crystal	system	method	remark	result
aqueous-phase attack of the OH⁻ ion that cleaves the Si–N bond of Si(NH<sub>2</sub>)(OH)<sub>2</sub>-NH<sub>2</sub> (a cluster representing silicon nitride)	microsolvated by 3 extra waters, 1 mol/L etchant, associative route	ωB97M-V/SMD//B3LYP-D4	this method missed its lab check	relative Gibbs energy of the pre-reactive complex (25 °C, separated reactants as zero) 2.3 kJ mol⁻¹; free energy of TS1 (Si–O formation with H transfer) relative to the isolated reactants at 25 °C 48.0 kJ mol⁻¹; ΔG of the first intermediate (adduct) vs. separated reactants at 25 °C 24.2 kJ mol⁻¹; free energy of the hydrogen-transfer transition state TS2 with respect to the isolated reactants at 25 °C 35.9 kJ mol⁻¹; Gibbs free energy of the second intermediate (adduct) relative to the separated reactants at 25 °C 10.2 kJ mol⁻¹; G<sub>rel</sub> of the 3rd TS (H transfer, T = 25 °C, zero at separated reactants) 17.6 kJ mol⁻¹
the aqueous cleavage of the Si-Si bond of Si(SiH3)2(OH)-SiH3 (a cluster model of silicon) by F⁻	1 further explicit water, etchant at 1 mol/L, associative path	DLPNO-CCSD(T)/CBS//B3LYP-D4 plus ωB97M-V/SMD solvation	this method missed its lab check; with so few waters the separated reactants lie too high, so the etchant seems too reactive	relative Gibbs energy of the pre-reactive complex (25 °C, separated reactants as zero) -11.9 kJ mol⁻¹; relative Gibbs energy of TS1 (Si-F formation, 25 °C, separated reactants taken as zero) 7.8 kJ mol⁻¹; ΔG of the first intermediate (adduct) vs. separated reactants at 25 °C 3.7 kJ mol⁻¹; Gibbs free energy of TS2 (Si–Si bond cleavage) relative to the separated reactants at 25 °C 27.8 kJ mol⁻¹; ΔG(IM2) relative to isolated reactants (bond cleaved, new group on central atom, T = 25 °C) 14.7 kJ mol⁻¹; G<sub>rel</sub> of the product complex (25 °C, reference: infinitely separated reactants) -82.9 kJ mol⁻¹
the aqueous cleavage of the Si-O bond of Si(OCH2CH3)3-OCH2CH3 by water	3 further explicit waters, in pure water, associative path	ωB97M-V/SMD//B3LYP-D4	this method missed its lab check	relative Gibbs energy of the pre-reactive complex (25 °C, separated reactants as zero) 13.6 kJ mol⁻¹; Gibbs activation energy ΔG‡ of TS1 measured from the separate reactants (3 H transfers with formation of the Si-O bond, 25 °C) 99.5 kJ mol⁻¹; ΔG of the first intermediate (adduct) vs. separated reactants at 25 °C 51.6 kJ mol⁻¹; Gibbs free energy of the second intermediate (adduct) relative to the separated reactants at 25 °C 101.2 kJ mol⁻¹; G<sub>rel</sub> of the product complex (25 °C, reference: infinitely separated reactants) 4.7 kJ mol⁻¹
the aqueous cleavage of the Ti-N bond of Ti(OH)3-NH2 (a cluster model of the oxidised surface of a nitride of Ti) by F⁻	3 further explicit waters, etchant at 1 mol/L, a path on which the metal first binds the new group	DLPNO-CCSD(T)/CBS//B3LYP-D4 plus ωB97M-V/SMD solvation	this method missed its lab check; includes the metal's uptake of water; the metal may hold too few waters	relative Gibbs energy of the pre-reactive complex (25 °C, separated reactants as zero) 5.1 kJ mol⁻¹; relative Gibbs energy of TS1 (Ti-F formation, 25 °C, separated reactants taken as zero) 15.6 kJ mol⁻¹; Gibbs free energy change from the separated reactants to the bond-intact intermediate bearing a new non-water ligand on the metal center at 25 °C -26.1 kJ mol⁻¹; free energy of the second transition state (Ti–N bond breaking) relative to the isolated reactants at 25 °C 7.2 kJ mol⁻¹; G<sub>rel</sub> of the product complex (25 °C, reference: infinitely separated reactants) -9.3 kJ mol⁻¹
aqueous GeF<sub>3</sub>-OGe(OH)<sub>3</sub> + HF + H<sub>3</sub>O⁺ reaction (Ge–O cleavage, GeO<sub>2</sub> cluster model)	3 more waters included explicitly, 1 mol dm⁻³ etchant with its components already associated, proceeds associatively	PBE0-D3(BJ)/SMD//B3LYP-D4	this method missed its lab check	relative Gibbs energy of the pre-reactive complex (25 °C, separated reactants as zero) 26.9 kJ mol⁻¹; ΔG of the first intermediate (adduct) vs. separated reactants at 25 °C -2.9 kJ mol⁻¹; ΔG(separated reactants → TS2) for Ge–F bond formation with transfer of H at 25 °C 23.0 kJ mol⁻¹; Gibbs free energy of the second intermediate (adduct) relative to the separated reactants at 25 °C -26.1 kJ mol⁻¹; Gibbs energy ΔG at 25 °C of the third intermediate (an adduct) referenced to infinitely separated reactants -22.7 kJ mol⁻¹; ΔG‡ of TS4 measured from the separated reactants at 25 °C (Ge–O scission and H transfer) 10.7 kJ mol⁻¹
F⁻-assisted reaction Si(OH)<sub>3</sub>-OSiH<sub>3</sub> + H2O (aq, Si-O cleavage, SiO<sub>2</sub> cluster model)	microsolvated by 3 extra waters, 1 mol/L etchant, associative route	r²SCAN-D4/SMD//B3LYP-D4	this method missed its lab check	relative Gibbs energy of the pre-reactive complex (25 °C, separated reactants as zero) -3.5 kJ mol⁻¹; free energy of TS1 (Si–O formation with H transfer) relative to the isolated reactants at 25 °C 63.7 kJ mol⁻¹; G(adduct intermediate) − G(separated reactants) at 25 °C 45.1 kJ mol⁻¹; ΔG(TS2, Si–O cleavage + H transfer) vs. separated reactants at 25 °C 59.8 kJ mol⁻¹; G<sub>rel</sub> of the product complex (25 °C, reference: infinitely separated reactants) 5.0 kJ mol⁻¹
Y–O bond scission in Y(OH)<sub>2</sub>(H<sub>2</sub>O)-OY(OH)<sub>2</sub>(H<sub>2</sub>O), a molecular model of Y<sub>2</sub>O<sub>3</sub>, via acidic hydrolysis with H<sub>3</sub>O⁺ in water	extra explicit H2O: 3, etchant: 1 mol/L, reaction type: hydrolysis	LC-ωPBE-D3(BJ)/SMD//B3LYP-D4	this method missed its lab check; includes the metal's uptake of water; the metal may hold too few waters; forms with a further bridge, which can be much lower, were left out	relative Gibbs energy of the pre-reactive complex (25 °C, separated reactants as zero) -114.8 kJ mol⁻¹; Gibbs energy of the activated complex for yttrium–oxygen bond rupture minus that of the isolated reactants at 25 °C -62.1 kJ mol⁻¹; G<sub>rel</sub> of the product complex (25 °C, reference: infinitely separated reactants) -78.4 kJ mol⁻¹
oxidation of the Si–Si bond in the silicon cluster model Si(OH)<sub>2</sub>F-SiH<sub>3</sub> by HO<sub>2</sub>⁻ in aqueous solution	3 more waters included explicitly, 1 mol dm⁻³ etchant, oxidation proceeds stepwise	PBE0-D3(BJ)/SMD//B3LYP-D4	this method missed its lab check	relative Gibbs energy of the pre-reactive complex (25 °C, separated reactants as zero) -28.6 kJ mol⁻¹; relative Gibbs energy of TS1 (Si-O formation, 25 °C, separated reactants taken as zero) 3.7 kJ mol⁻¹; G(adduct intermediate) − G(separated reactants) at 25 °C -26.0 kJ mol⁻¹; TS2 free energy relative to the sum of the isolated reactants (Si-O forms as Si-Si and O-O break with H transfer, T = 25 °C) -0.3 kJ mol⁻¹; G<sub>rel</sub> of the product complex (25 °C, reference: infinitely separated reactants) -547.4 kJ mol⁻¹